Relaxed structures from a DFT study of these cases:
- the Ti-H pair (Ti on Ru's site and interstitial H) in Ru (P63/mmc); 96-site supercell
- Ti on Ru's site in Ru (P63/mmc); 96-site supercell
- interstitial H in Ru (P63/mmc); 96-site supercell

They can include metastable forms, forms that only their symmetry keeps from distorting, and reference structures, such as a clean host or a free molecule. Many lattices were held, and may come from another functional. Learned potentials proposed many of the starting structures, and made any amorphous part.

A supercell with Ti in place of Ru and interstitial H (1 H, 95 Ru and 1 Ti atoms), relaxed in r2SCAN:
97
Lattice="10.8325 0 0 -5.4162 9.3812 0 0 0 12.8055" pbc="T T T"
Ti 0 1.617 1.106
Ru 2.733 1.575 1.071
Ru 5.416 1.56 1.067
Ru 8.099 1.575 1.071
Ru -1.373 3.929 1.068
Ru 1.373 3.929 1.068
Ru 4.057 3.907 1.067
Ru 6.775 3.907 1.067
Ru -2.705 6.257 1.067
Ru 0 6.251 1.068
Ru 2.705 6.257 1.067
Ru 5.416 6.252 1.072
Ru -4.037 8.568 1.086
Ru -1.359 8.601 1.068
Ru 1.359 8.601 1.068
Ru 4.037 8.568 1.086
Ru 1.365 0.781 3.219
Ru 4.062 0.784 3.207
Ru 6.77 0.784 3.207
Ru 9.468 0.781 3.219
Ru 0 3.143 3.222
Ru 2.704 3.126 3.2
Ru 5.416 3.127 3.201
Ru 8.129 3.126 3.2
Ru -1.355 5.474 3.207
Ru 1.355 5.474 3.207
Ru 4.061 5.472 3.203
Ru 6.771 5.472 3.203
Ru -2.707 7.818 3.209
Ru 0 7.819 3.201
Ru 2.707 7.818 3.209
Ru 5.416 7.821 3.206
Ru 0 1.565 5.323
Ru 2.713 1.57 5.343
Ru 5.416 1.566 5.339
Ru 8.12 1.57 5.343
Ru -1.362 3.911 5.346
Ru 1.362 3.911 5.346
Ru 4.062 3.909 5.335
Ru 6.77 3.909 5.335
Ru -2.709 6.254 5.338
Ru 0 6.256 5.337
Ru 2.709 6.254 5.338
Ru 5.416 6.255 5.333
Ru -4.064 8.593 5.345
Ru -1.353 8.599 5.336
Ru 1.353 8.599 5.336
Ru 4.064 8.593 5.345
Ru 1.354 0.783 7.469
Ru 4.066 0.78 7.47
Ru 6.766 0.78 7.47
Ru 9.478 0.783 7.469
Ru 0 3.127 7.471
Ru 2.707 3.127 7.47
Ru 5.416 3.127 7.471
Ru 8.125 3.127 7.47
Ru -1.354 5.476 7.47
Ru 1.354 5.476 7.47
Ru 4.062 5.471 7.469
Ru 6.77 5.471 7.469
Ru -2.704 7.815 7.47
Ru 0 7.818 7.47
Ru 2.704 7.815 7.47
Ru 5.416 7.818 7.467
Ru 0 1.569 9.611
Ru 2.714 1.57 9.594
Ru 5.416 1.563 9.602
Ru 8.118 1.57 9.594
Ru -1.361 3.91 9.597
Ru 1.361 3.91 9.597
Ru 4.061 3.908 9.606
Ru 6.772 3.908 9.606
Ru 5.416 6.248 9.597
Ru -2.708 6.253 9.6
Ru 0 6.255 9.604
Ru 2.708 6.253 9.6
Ru -4.06 8.591 9.591
Ru -1.352 8.598 9.603
Ru 1.352 8.598 9.603
Ru 4.06 8.591 9.591
Ru 1.384 0.792 11.71
Ru 4.06 0.782 11.735
Ru 6.773 0.782 11.735
Ru 9.449 0.792 11.71
Ru 0 3.142 11.725
Ru 2.703 3.122 11.74
Ru 5.416 3.126 11.738
Ru 8.13 3.122 11.74
Ru -1.355 5.472 11.735
Ru 1.355 5.472 11.735
Ru 4.063 5.472 11.738
Ru 6.77 5.472 11.738
Ru -2.702 7.814 11.731
Ru 0 7.819 11.739
Ru 2.702 7.814 11.731
Ru 5.416 7.781 11.711
H 5.416 9.372 12.779

A supercell with Ti in place of Ru and interstitial H (1 H, 95 Ru and 1 Ti atoms), relaxed in r2SCAN:
97
Lattice="10.8325 0 0 -5.4162 9.3812 0 0 0 12.8055" pbc="T T T"
Ru -1.398 3.907 1.046
Ru 1.398 3.907 1.046
Ru 0 6.283 1.044
Ti 0 1.561 1.064
Ru 2.732 1.572 1.066
Ru 5.416 1.561 1.067
Ru 8.101 1.572 1.066
Ru 4.058 3.907 1.067
Ru 6.774 3.907 1.067
Ru -2.714 6.262 1.063
Ru 2.714 6.262 1.063
Ru 5.416 6.26 1.068
Ru -4.057 8.579 1.068
Ru -1.356 8.602 1.066
Ru 1.356 8.602 1.066
Ru 4.057 8.579 1.068
H 0 4.677 2.118
Ru 1.361 0.776 3.216
Ru 4.061 0.78 3.206
Ru 6.771 0.78 3.206
Ru 9.471 0.776 3.216
Ru 0 3.102 3.234
Ru 2.711 3.118 3.203
Ru 5.416 3.125 3.202
Ru 8.121 3.118 3.203
Ru -1.381 5.486 3.227
Ru 1.381 5.486 3.227
Ru 4.06 5.472 3.203
Ru 6.772 5.472 3.203
Ru -2.708 7.815 3.206
Ru 0 7.824 3.206
Ru 2.709 7.815 3.206
Ru 5.416 7.821 3.199
Ru 0 1.556 5.328
Ru 2.713 1.566 5.344
Ru 5.416 1.562 5.339
Ru 8.119 1.566 5.344
Ru -1.365 3.904 5.348
Ru 1.365 3.904 5.348
Ru 4.063 3.905 5.336
Ru 6.77 3.905 5.336
Ru -2.712 6.252 5.344
Ru 0 6.258 5.341
Ru 2.712 6.252 5.344
Ru 5.416 6.252 5.335
Ru -4.064 8.59 5.343
Ru -1.353 8.597 5.337
Ru 1.353 8.597 5.337
Ru 4.064 8.59 5.343
Ru 1.353 0.781 7.47
Ru 4.066 0.78 7.471
Ru 6.767 0.78 7.471
Ru 9.479 0.781 7.47
Ru 0 3.123 7.469
Ru 2.708 3.125 7.47
Ru 5.416 3.127 7.471
Ru 8.125 3.125 7.47
Ru -1.356 5.476 7.471
Ru 1.356 5.476 7.471
Ru 4.063 5.472 7.471
Ru 6.769 5.472 7.471
Ru -2.706 7.815 7.47
Ru 0 7.817 7.469
Ru 2.706 7.815 7.47
Ru 5.416 7.818 7.47
Ru 0 1.564 9.617
Ru 2.713 1.57 9.596
Ru 5.416 1.567 9.602
Ru 8.12 1.57 9.596
Ru -1.362 3.91 9.595
Ru 1.362 3.91 9.595
Ru 4.062 3.91 9.606
Ru 6.771 3.91 9.606
Ru -2.71 6.256 9.602
Ru 0 6.258 9.602
Ru 2.71 6.256 9.602
Ru 5.416 6.257 9.605
Ru -4.065 8.595 9.596
Ru -1.353 8.601 9.604
Ru 1.353 8.601 9.604
Ru 4.065 8.595 9.596
Ru 1.361 0.78 11.723
Ru 4.061 0.785 11.733
Ru 6.771 0.785 11.733
Ru 9.472 0.78 11.723
Ru 0 3.134 11.716
Ru 2.706 3.124 11.735
Ru 5.416 3.13 11.738
Ru 8.126 3.124 11.735
Ru -1.358 5.477 11.727
Ru 1.358 5.477 11.727
Ru 4.063 5.477 11.738
Ru 6.77 5.477 11.738
Ru -2.71 7.822 11.733
Ru 0 7.824 11.732
Ru 2.71 7.822 11.733
Ru 5.416 7.826 11.741

A supercell with Ti in place of Ru and interstitial H (1 H, 95 Ru and 1 Ti atoms), relaxed in r2SCAN:
97
Lattice="10.8325 0 0 -5.4162 9.3812 0 0 0 12.8055" pbc="T T T"
Ru 5.387 1.544 1.044
Ru 8.136 1.554 1.044
Ru 6.775 3.94 1.045
Ti 0.001 1.564 1.068
Ru 2.73 1.569 1.066
Ru -1.363 3.928 1.062
Ru 1.371 3.925 1.067
Ru 4.05 3.911 1.063
Ru -2.706 6.256 1.066
Ru -0.001 6.251 1.068
Ru 2.705 6.257 1.068
Ru 5.417 6.259 1.067
Ru -4.058 8.577 1.066
Ru -1.358 8.604 1.067
Ru 1.357 8.593 1.063
Ru 4.057 8.579 1.066
H 6.767 2.356 2.138
Ru 1.363 0.778 3.215
Ru 4.055 0.778 3.21
Ru 6.772 0.751 3.228
Ru 9.48 0.773 3.219
Ru -0.001 3.137 3.215
Ru 2.705 3.126 3.199
Ru 5.387 3.144 3.224
Ru 8.161 3.142 3.222
Ru -1.354 5.471 3.207
Ru 1.354 5.473 3.206
Ru 4.061 5.473 3.202
Ru 6.771 5.483 3.206
Ru -2.708 7.818 3.205
Ru 0.002 7.82 3.203
Ru 2.707 7.82 3.207
Ru 5.415 7.824 3.198
Ru 0.002 1.563 5.324
Ru 2.712 1.569 5.344
Ru 5.412 1.563 5.345
Ru 8.126 1.567 5.349
Ru -1.357 3.912 5.348
Ru 1.361 3.91 5.342
Ru 4.058 3.911 5.34
Ru 6.771 3.915 5.341
Ru -2.709 6.255 5.34
Ru -0.001 6.256 5.336
Ru 2.709 6.255 5.339
Ru 5.416 6.257 5.336
Ru -4.065 8.593 5.342
Ru -1.354 8.599 5.338
Ru 1.353 8.596 5.343
Ru 4.065 8.593 5.344
Ru 1.354 0.781 7.47
Ru 4.065 0.78 7.47
Ru 6.767 0.779 7.472
Ru 9.481 0.781 7.47
Ru 0.001 3.125 7.469
Ru 2.706 3.126 7.47
Ru 5.415 3.128 7.471
Ru 8.127 3.127 7.471
Ru -1.354 5.476 7.47
Ru 1.354 5.476 7.469
Ru 4.062 5.472 7.47
Ru 6.769 5.473 7.47
Ru -2.706 7.815 7.471
Ru 0 7.817 7.47
Ru 2.704 7.815 7.471
Ru 5.416 7.819 7.471
Ru 0.001 1.562 9.617
Ru 2.713 1.568 9.597
Ru 5.415 1.564 9.601
Ru 8.123 1.567 9.596
Ru -1.36 3.908 9.596
Ru 1.36 3.909 9.595
Ru 4.061 3.908 9.606
Ru 6.771 3.909 9.605
Ru -2.71 6.253 9.601
Ru 0 6.254 9.603
Ru 2.708 6.253 9.601
Ru 5.416 6.254 9.606
Ru -4.065 8.592 9.597
Ru -1.354 8.598 9.604
Ru 1.353 8.597 9.605
Ru 4.065 8.592 9.597
Ru 1.361 0.777 11.723
Ru 4.059 0.78 11.729
Ru 6.771 0.776 11.729
Ru 9.475 0.776 11.719
Ru 0.001 3.134 11.723
Ru 2.702 3.124 11.739
Ru 5.411 3.129 11.733
Ru 8.134 3.126 11.736
Ru -1.353 5.471 11.732
Ru 1.353 5.471 11.734
Ru 4.06 5.473 11.737
Ru 6.771 5.476 11.733
Ru -2.709 7.817 11.734
Ru 0 7.816 11.737
Ru 2.708 7.816 11.733
Ru 5.416 7.822 11.741

A supercell with Ti in place of Ru and interstitial H (1 H, 95 Ru and 1 Ti atoms), relaxed in r2SCAN:
97
Lattice="10.8325 0 0 -5.4162 9.3812 0 0 0 12.8055" pbc="T T T"
Ti -0.004 1.561 1.066
Ru 2.734 1.567 1.06
Ru 5.416 1.558 1.066
Ru 8.101 1.569 1.066
Ru -1.376 3.926 1.061
Ru 1.37 3.929 1.06
Ru 4.06 3.908 1.06
Ru 6.774 3.905 1.067
Ru -2.706 6.256 1.067
Ru -0.001 6.251 1.066
Ru 2.704 6.257 1.066
Ru 5.415 6.259 1.067
Ru -4.058 8.572 1.061
Ru -1.358 8.6 1.066
Ru 1.356 8.601 1.067
Ru 4.056 8.577 1.066
Ru 1.358 0.743 3.191
Ru 4.068 0.776 3.201
Ru 6.769 0.782 3.206
Ru 9.461 0.772 3.211
Ru 2.733 3.141 3.176
Ru 5.413 3.126 3.201
Ru 8.129 3.124 3.198
Ru -0.032 3.15 3.191
Ru -1.356 5.47 3.206
Ru 1.352 5.48 3.201
Ru 4.06 5.47 3.201
Ru 6.769 5.471 3.201
Ru -2.711 7.817 3.206
Ru -0.002 7.817 3.202
Ru 2.708 7.816 3.206
Ru 5.416 7.823 3.198
H 1.346 2.341 4.247
Ru -0.03 1.546 5.345
Ru 5.414 1.564 5.339
Ru 8.121 1.568 5.343
Ru -1.369 3.913 5.347
Ru 4.068 3.912 5.34
Ru 6.77 3.907 5.334
Ru -2.709 6.254 5.339
Ru 0 6.255 5.337
Ru 2.707 6.252 5.339
Ru 5.415 6.255 5.334
Ru -4.066 8.584 5.347
Ru -1.353 8.6 5.337
Ru 1.352 8.598 5.337
Ru 4.064 8.594 5.343
Ru 2.738 1.555 5.363
Ru 1.361 3.939 5.363
Ru 1.354 0.779 7.476
Ru 4.069 0.779 7.475
Ru 6.768 0.782 7.47
Ru 9.477 0.781 7.475
Ru -0.003 3.129 7.476
Ru 2.712 3.13 7.478
Ru 5.419 3.129 7.472
Ru 8.126 3.127 7.471
Ru -1.355 5.477 7.472
Ru 1.355 5.48 7.475
Ru 4.065 5.474 7.472
Ru 6.77 5.472 7.47
Ru -2.705 7.815 7.472
Ru 0 7.818 7.47
Ru 2.707 7.816 7.47
Ru 5.417 7.819 7.471
Ru 0.001 1.564 9.619
Ru 2.715 1.569 9.597
Ru 5.418 1.565 9.601
Ru 8.122 1.57 9.597
Ru -1.36 3.911 9.596
Ru 1.363 3.912 9.597
Ru 4.064 3.91 9.606
Ru 6.773 3.909 9.607
Ru -2.709 6.254 9.603
Ru 0.001 6.257 9.604
Ru 2.71 6.255 9.601
Ru 5.418 6.256 9.607
Ru -4.063 8.593 9.596
Ru -1.351 8.599 9.604
Ru 1.355 8.6 9.603
Ru 4.066 8.594 9.597
Ru 1.362 0.778 11.723
Ru 4.063 0.782 11.735
Ru 6.772 0.782 11.733
Ru 9.472 0.778 11.726
Ru 0.001 3.136 11.723
Ru 2.705 3.125 11.739
Ru 5.418 3.126 11.738
Ru 8.13 3.124 11.741
Ru -1.354 5.472 11.734
Ru 1.355 5.473 11.735
Ru 4.062 5.474 11.738
Ru 6.771 5.473 11.739
Ru -2.708 7.818 11.734
Ru 0.001 7.818 11.737
Ru 2.709 7.819 11.733
Ru 5.416 7.824 11.741
